{"compound": "La2Sc3In4", "space_group": "P21/c", "method": "DFT-r2SCAN", "Fermi-level density of states [per eV per atom]": 0.59}